Simulation summary

crystal & symmetry & theory & result \\
\hline
ZnVO$_3$ & P-1, No. 2 & r²SCAN+U & gap slope with pressure -14.9 meV/GPa; computed gap slope with log volume 0.64 eV; computed least direct gap slope with log volume 1.62 eV; hydrostatic bulk modulus 42.8 GPa \\
AuF$_3$ & R-3c, No. 167 & r²SCAN & gap slope with pressure 590 meV/GPa; hydrostatic bulk modulus 9.1 GPa \\
GeTe$_2$ & I-42d, No. 122 & r²SCAN+rVV10 & gap slope with pressure -433 meV/GPa \\
Mn$_2$FeO$_4$ & C2/c, No. 15 & r²SCAN+U & gap slope with pressure -8.0 meV/GPa; computed gap slope with log volume 1.31 eV; computed least direct gap slope with log volume 1.39 eV; log moment slope with log volume 0.19; hydrostatic bulk modulus 163 GPa \\